Calculations on Se on O's site in monoclinic HfO2 [P21/c] (in its lowest form at each charge) with r2SCAN (remark: not checked against measurements) yield a relaxation volume in charge state -1 with the Fermi level at the valence band maximum of 9.3 Å3 and a ΔV_rel (q = -1, E_F = E_C) of 8.4 Å3.